| formula | case | method | B-N Wiberg bond order (bond to the leaving group) | intrinsic atomic orbital partial charge on the central boron atom [e] | IAO partial charge of the leaving nitrogen atom [e] | Wiberg bond order (WBO) of the forming boron–oxygen bond |
|---|---|---|---|---|---|---|
| first transition state in the aqueous cleavage of the B-N bond of B(NH2)2-NHB(NH2)2 (a cluster model of boron nitride) by acid hydrolysis with H3O⁺ | 3 further explicit waters, etchant at 1 mol/L, associative path; at this point: B-O forms | ωB97M-V/SMD//B3LYP-D4 | 0.98 | 0.78 | -0.84 | 0.32 |